Calculated properties

When rutile TiO2 (P4_2/mnm, #136) (uniaxially strained by +3% along [001], zero transverse strain) is calculated with HSE06, the theoretical E_g (direct) is 3.304 eV. In experiments on unstrained TiO2 (rutile, P42/mnm), the smallest direct gap is 3.2 eV.
We ran PET-OMat-S (machine-learned potential) on cubic Ce-Ni-Cd compound CeNi4Cd (F-43m, #216) (+0.75% strain applied along the [001] axis) (remark: without LO-TO splitting) and found that its highest Γ-point phonon frequency is 286 cm⁻¹.